First-principles data

Task: estimate the r2SCAN+D3(BJ) result for InGaSSe (R3m, #160) (biaxially strained by -2% in the (0001) plane).
Answer: out-of-plane strain ε⊥ for the (0001) orientation 1.164 %

Task: estimate the DFT (r2SCAN) result for Cs4ZnP2 (R-3m, #166) (biaxially strained by -1.6% in the (0001) plane).
Answer: out-of-plane strain ε⊥ for the (0001) orientation 0.674 %

Q: What does DFT (r2SCAN) give for GaAlAs2 (P3m1, #156) (biaxially strained by +1.5% in the (0001) plane)?
A: The out-of-plane strain ε⊥ for the (0001) orientation is -0.557 %.

Q: What does r2SCAN+rVV10 give for Zr2S3Te (P3m1) (-1% biaxial strain in the (0001) plane)?
A: The out-of-plane strain ε⊥ for the (0001) orientation is 0.504 %.

Q: What does DFT (r2SCAN) give for In4NAs3 (R3m) (-2.4% biaxial strain in the (0001) plane)?
A: The out-of-plane strain ε⊥ for the (0001) orientation is 1.551 %.

Q: What does DFT (r2SCAN) give for Cs2Y2S3Te (P3m1, #156) (biaxially strained by -1.5% in the (0001) plane)?
A: The out-of-plane strain ε⊥ for the (0001) orientation is 0.833 %.

Task: estimate the HSE06+D3 result for Sb2S2Se (R-3m) (-1.5% biaxial strain in the (0001) plane).
Answer: out-of-plane strain ε⊥ for the (0001) orientation 1.279 %

Task: estimate the DFT (r2SCAN) result for CsCdTlCl6 (P312) (+1.5% biaxial strain in the (0001) plane).
Answer: out-of-plane strain ε⊥ for the (0001) orientation -2.052 %

Q: What does DFT (r2SCAN) give for Sr2CaO3 (P-3m1) (+1% biaxial strain in the (0001) plane)?
A: The out-of-plane strain ε⊥ for the (0001) orientation is -0.645 %.

Task: estimate the DFT (r2SCAN) result for Pd3Si2 (R-3m, #166) (biaxially strained by -1.2% in the (0001) plane).
Answer: out-of-plane strain ε⊥ for the (0001) orientation 0.859 %

Q: What does DFT (r2SCAN) give for W2GaC (R3m, #160) (biaxially strained by -1.2% in the (0001) plane)?
A: The out-of-plane strain ε⊥ for the (0001) orientation is 1.770 %.

Q: What does DFT (r2SCAN) give for Ca2LaTaO6 (R-3, #148) (biaxially strained by +1.6% in the (0001) plane)?
A: The out-of-plane strain ε⊥ for the (0001) orientation is -1.098 %.